## cubic zinc-blende GaN with 4.17% of the cations substituted by Zn and 4.17% by Hf, zero stress, one Ga₄₄Zn₂Hf₂N₄₈ special quasirandom structure (SQS)
PBEsol results
remark: not checked against measurements
relative energy (wurtzite phase = 0): 21.9 meV per formula unit

## wurtzite AlN with 8.33% B on the cation sublattice, biaxially strained (-3%) (0001) film, single Al₄₄B₄N₄₈ SQS, coherent polarization reversal through the layered hexagonal phase
LDA results
Ps = ΔP/2 along the c axis: 155.4 μC/cm²

## Mn5Si3-type Zr5Si3 (P63/mcm), r2SCAN structure
HSE06 + Boltzmann transport with a constant mean free path results
remark: the same calculation in r2SCAN missed its lab check
apparent carrier conc. n_Hall at 295 K (from magnitude of avg. RH): 1.50 ×10²² cm⁻³
Hall mobility per nanometre of carrier mean free path (T = 295 K): 1.50 cm²/Vs

## a-InGaZnO₄ (cooling rate 3 K/ps), Ga atom (bonded to 4 O; 2.83 Å from the defect) at an O vacancy (charge +2; the missing O was bonded to 1 In, 2 Ga and 1 Zn; nearest metals In at 2.2 Å, Zn at 2.4 Å, Ga at 2.5 Å, Ga at 2.8 Å and In at 3.1 Å)
r2SCAN results
remark: such values missed their lab check; a learned potential made the glass
gallium-71 quadrupolar coupling C_Q: -13.2 MHz
EFG asymmetry parameter η: 0.57

## amorphous Si₄₂C₁₀O₆₄ cell representing H-free SiOC with 9 at.% C, one CO2 molecule, most stable site in a single supercell, center 2.86 Å from the nearest unperturbed host atom, shortest guest–host distance d(C–O) = 2.86 Å, static
r2SCAN+rVV10 results
remark: the glass is a bond-switching model; for the intact gas, which may also react with the glass
harmonic vibrational frequency of the guest's 7th highest mode with the glass atoms frozen: 80 1/cm
harmonic vibrational frequency of the guest's 8th highest mode with the glass atoms frozen: 70 1/cm
harmonic vibrational frequency of the guest's 9th highest mode with the glass atoms frozen: 50 1/cm

## β-Si3N4(0001) with 6.0 NH2 and 6.0 NH per nm², band of the bend of NH bonded to two Si (the 2nd highest in wavenumber of 4 such; one mode per cell) at the reacting site before the step N-HfCl3* + NH3 → N-HfCl2(NH2)* + HCl (earlier: HfCl4 binds at N-H and loses Cl as HCl), 1.5 nm² cell
rev-vdW-DF2 results
remark: such values missed their lab check in r2SCAN+rVV10
ν̃_harm: 1140 1/cm

## gaseous TiMeCl2, name: dichloro(methyl)titanium
ωB97M-V without VV10//ωB97X-D3(BJ) results
remark: not checked against measurements
electronic contribution to the mean static polarizability: 11.7 Å3

## ZnF₂(110), reaction Zn* + 2 F* → Zn vacancy + ZnF2(g) at a top Zn atom (originally bonded to 5 F), cell area 1.65 nm²
RPBE//r2SCAN+rVV10 results
remark: not checked against measurements
desorption energy of the volatile etch product: 1.83 eV

## atomic P adsorbed on Si-terminated hexagonal MoSi2(10-11)
optB88-vdW//rev-vdW-DF2 results
remark: the same calculation in rev-vdW-DF2 missed its lab check
formation energy referenced to gas-phase PH₃ and H₂: -1.18 eV

## rock salt Al0.75Sc0.25N with Mg on 12.5% of the cation sites and compensating vacancies on 4.17% of the N sites, stress-free, one quasi-random Al30Sc12Mg6N46 cell
HSE06 on r2SCAN+rVV10 geometries results
remark: this method missed its lab check
calculated band-gap energy (counting any defect levels): 1.86 eV

## gaseous Ni(tmeda)(CH3O)Cl, tmeda: tetramethylethylenediamine
ωB97X-D3(BJ) results
μ_tot: 6.82 D

## polar orthorhombic Hf₀.₅Zr₀.₅O₂ (space group 29) with cation-site Gd at 6.25% and compensating O vacancies on 1.56% of the O sublattice, (001) film with εxx = εyy = -1% in the film plane, one Hf₁₅Zr₁₅Gd₂O₆₃ SQS supercell, homogeneous reversal, former spacer layers carrying the polarization afterwards and former polar layers acting as spacers
PBEsol results
remark: the same calculation in r2SCAN+rVV10 missed its lab check; real films switch at far lower fields
intrinsic coercive field from max. dE/dP along the path, forward switching: 10.5 MV/cm
intrinsic Ec from the steepest slope of the path (backward): 6.9 MV/cm

## AlEt3 adsorbed on 4H-SiC(0001), with one OH on each top Si atom, coverage 1.02 per nm², intact
r2SCAN+rVV10 results
remark: an idealized termination
Bader charge on the adsorbate (net, positive for electron loss): 0.07 e
vacuum-level change caused by the adsorbate: 0.68 eV

## gas-phase dissociation AlHEt2⁺ → AlEt2 + H⁺
ωB97M-V//ωB97X-D3(BJ) results
remark: not checked against measurements
D(0 K): 8.62 eV

## TiN(111)/orthorhombic Hf₀.₅Zr₀.₅O₂/TiN(111) stack with 5.6 additional O atoms per nm², mean line of the regular Ti atoms inside the electrode in a stack
PBEsol on r2SCAN geometries results
remark: one small model of the interface; the oxide has a head-to-head domain wall
site-to-site standard deviation of the initial-state Ti 2p binding energy shift: 0.03 eV

## α-Al₂O₃ (R-3c), Rh at the Al position (Rh_Al), μi = μi(pure element) for every species
r2SCAN with HSE06 band edges results
remark: not checked against measurements
defect formation enthalpy with the Fermi energy at midgap: 6.64 eV
ground-state defect charge for EF − EV = Eg/2: 0.00 e